## orthorhombic Br3CsIn in No. 44, -3% biaxial strain parallel to (001)
SevenNet-0 (machine-learned potential) results
strain energy per atom: 4.451 meV per atom
mean in-plane stress (negative in compression): -0.560 GPa

## tetragonal SiTa2 in No. 140, +2.4% biaxial strain parallel to (110)
optB88-vdW results
volume: 17 A^3/atom

## cubic Te2Ti in No. 227
HSEsol results
lowest ω_opt(Γ) (< 0 if imaginary): 75.37 cm-1

## tetragonal GeSb4SiZn2 in No. 82
PET-MAD-S 1.6 (machine-learned potential) results
volume: 28 A^3/atom

## CdZn2Se3 in P3m1, at 1.5 GPa
HISS results
lowest ω_opt(Γ) (< 0 if imaginary): 39.25 cm-1

## tetragonal AuBeO4V in No. 82
r2SCAN results
remark: without LO-TO splitting
maximum zone-center phonon frequency (no LO-TO splitting): 879 cm-1

## tetragonal CdCsNaSe2 in No. 119
r2SCAN results
conduction-band effective mass: 0.22 m_0

## tetragonal AgAl3As2Se2 in No. 115
r2SCAN results
elastic constant C13: 52.33 GPa
elastic constant C33: 95.53 GPa
elastic constant C44: 28.89 GPa
VRH Poisson's ratio: 0.319
longitudinal sound speed in the polycrystalline material: 4.886 km s⁻¹
polycrystalline transverse sound velocity: 2.521 km s⁻¹

## trigonal As2B3InP2 in No. 156
r2SCAN results
density of states within about 0.2 eV of the Fermi energy: 0.159 states/eV per atom

## Ba2Pd3 in Immm, on the lattice of Sr2Pd3
MACE-MPA-0 (machine-learned potential) results
remark: without LO-TO splitting
maximum zone-center phonon frequency (no LO-TO splitting): 170 cm-1

## trigonal B3P2Sb in No. 156, +1% biaxial strain parallel to (0001)
PBEsol results
volume: 14 A^3/atom

## cubic CdMn3N in No. 221
r2SCAN results
remark: not the ground state
mass per unit volume: 7.280 g/cm³
average nearest-neighbor distance ⟨d_NN⟩: 2.193 angstrom
lattice parameter a: 4.050 angstrom
average of the 12 shortest interatomic distances from the Cd site: 2.864 angstrom

## SrTaO3 in Imma
HSE06 results
density of states within about 0.4 eV of the Fermi energy: 0.197 states/eV per atom

## NiTaF6 in Fm-3m
PBEsol results
degree of spin polarisation around E_F: -73.05 %
maximum atom-resolved spin moment: 1.034 μ_B

## tetragonal Lu2RhZr in No. 123, in the Hf2ZrRh lattice
r2SCAN results
remark: without LO-TO splitting
maximum zone-center phonon frequency (no LO-TO splitting): 158 cm-1

## monoclinic AsCu2S8Sb in No. 5
r2SCAN+D3(BJ) results
reciprocal of the direction-averaged inverse hole effective mass: 1.683 m_0

## orthorhombic Ge3SiSn in No. 44
r2SCAN+rVV10 results
heat of formation: 0.1 eV atom⁻¹

## cubic AsCu3Se4 in No. 215, pressurized to 1.5 GPa
r2SCAN results
volume: 21 A^3/atom

## hexagonal NW3 in No. 182, in the Ti3N lattice
PBEsol results
room-temperature resistivity: 56 μΩ-cm

## tetragonal BeBi4CdGe2 in No. 82
PBEsol results
density of states within about 0.2 eV of the Fermi energy: 0.136 states/eV per atom

## monoclinic AlB2GaInN5 in No. 8
r2SCAN results
shortest Al nearest-neighbour distance: 1.859 angstrom
largest Al–ligand distance in the first coordination shell: 1.908 angstrom

## tetragonal AsBr2Ca3I in No. 123
HSE06 results
calculated bandgap energy: 2.2 eV

## Ti6Ga2As in P-62m
HSE06 results
remark: doubtful: it includes the strain energy of another functional's geometry
heat of formation: -0.6 eV atom⁻¹

## trigonal AlAs2In3P2 in No. 156
HSE06 results
lowest ω_opt(Γ) (< 0 if imaginary): 40.52 cm-1

## orthorhombic BiO8SbSc2 in No. 71
PBEsol results
remark: without LO-TO splitting
maximum zone-center phonon frequency (no LO-TO splitting): 711 cm-1

## monoclinic BeCd2MgS2Se2 in No. 6
r2SCAN results
reciprocal of the direction-averaged inverse hole effective mass: 0.512 m_0
maximum zone-centre vibrational frequency of the computational cell: 525.1 cm-1
mixing enthalpy with respect to Pmn21 CdBeSSe and Pmn21 CdMgSSe: 18.25 meV per atom

## Mg2Al2S3Te2 in P-3m1, at 4.5 GPa
DD-RSH-CAM+SOC results
calculated smallest direct gap: 3.997 eV

## Cs2FeGeTe4 in I-42m
PET-OMat-S (machine-learned potential) results
K_0: 14 GPa

## rhombohedral Co3GePdSi3 in No. 146
HSE06 results
density of states within about 0.2 eV of the Fermi energy: 0.300 states/eV per atom

## trigonal Se4Ta3Te4W in No. 156
LDA results
density of states within about 0.4 eV of the Fermi energy: 0.643 states/eV per atom

## rhombohedral F6PbZn in No. 148
HSE06 results
calculated bandgap energy: 4.0 eV

## Ag2Sc2S3Se in C2, +1% biaxial strain in the (001) plane
r2SCAN results
largest Se–ligand distance in the first coordination shell: 2.692 angstrom
perpendicular strain ε_⊥ along the (001) normal: -1.541 %